Task: estimate the HSEsol result for BaAu2P4 (Fddd).
Answer: calculated direct gap Eg,dir 1.086 eV